DFT results

SnAgBaNaSe₄ in No. 82 | PET-MAD-S 1.6 (machine-learned potential) | formation energy per atom -1.11 eV atom⁻¹
Sr2AuN in P21/m | DFT (PBEsol) | formation energy per atom -0.65 eV atom⁻¹
triclinic TaBiO₄ | MS0 (remark: doubtful: it includes the strain energy of another functional's geometry) | formation energy per atom -2.29 eV atom⁻¹
Ga₄PdSr in No. 63 | r2SCAN meta-GGA | formation energy per atom -0.50 eV atom⁻¹
AlIrLu in No. 189 | vdW-DF-C09 (remark: doubtful: it includes the strain energy of another functional's geometry) | formation energy per atom -0.92 eV atom⁻¹
Ni₄Pt₃Co₂ in No. 12 | DFT (PBEsol) | formation energy per atom -0.07 eV atom⁻¹
Zn₃Sr₂O₅ in No. 71 | MACE-MPA-0 (machine-learned potential) | formation energy per atom -2.02 eV atom⁻¹
Ni₂RhNb in No. 59 | HSE06 hybrid DFT (remark: doubtful: it includes the strain energy of another functional's geometry) | formation energy per atom -0.38 eV atom⁻¹
ordered WSe₀.₇₅Te₁.₂₅ in No. 8 | optPBE-vdW (remark: doubtful: it includes the strain energy of another functional's geometry) | formation energy per atom -0.19 eV atom⁻¹
MgRuCoSi in F-43m | vdW-DF-cx (remark: doubtful: it includes the strain energy of another functional's geometry) | formation energy per atom -0.31 eV atom⁻¹
AgTeCl₅F in No. 107 | PET-MAD-S 1.6 (machine-learned potential) | formation energy per atom -0.77 eV atom⁻¹
SnGe₃Pb₅C in No. 160 | SG4 (remark: doubtful: it includes the strain energy of another functional's geometry) | formation energy per atom 0.50 eV atom⁻¹